DFT results

Crystal & Symmetry & experiment & Functional & Remark & Formation energy [eV per atom] \\
\hline
SnHgSe2 & R-3m & - & PBE & - & -0.2 \\
t-ZrO$_{2}$ & - & ZrO2 (monoclinic, P21/c): formation enthalpy -1100.6 kJ/mol (298 K) & LDA & - & -3.9 \\
gamma-TiH & P42/mmc & - & revTPSS & doubtful: it includes the strain energy of another functional's geometry & -0.4 \\
CoIr$_{7}$Zr$_{4}$ & C2/m & - & PET-OMat-S (machine-learned potential) & - & -0.7 \\
SnSiO$_{4}$ & Pmn2$_{1}$ & - & r2SCAN & - & -2.3 \\
TiHfSi$_{2}$ & Cmmm & - & PBE & - & -0.5 \\
cubic TiSnO$_{3}$ & - & - & MACE-MPA-0 (machine-learned potential) & - & -2.3 \\
Pd$_{4}$TaCaP$_{4}$ & C2/m & - & PBE & - & -0.5 \\